{"formula": "melt-quenched amorphous InGaZnO4 (quench rate 3 K/ps)", "case": "O atom (bonded to 3 Ga; 3.09 Å from the defect) at an O vacancy (charge +2; the missing O was bonded to 2 In and 1 Zn; nearest metals In at 2.2 Å, Zn at 2.5 Å, Ga at 2.9 Å, In at 3.4 Å and Zn at 3.5 Å)", "xc": "r2SCAN", "remark": "not checked against measurements; a learned potential made the glass; without the cell's charged background, about 0.2 eV higher per unit of positive charge; with the core hole its sign may differ", "ΔEB(O 1s, initial state) with respect to the pristine-film O average [eV]": 1.18, "change in the atom's initial-state O 1s binding energy on introducing the defect [eV]": 0.19}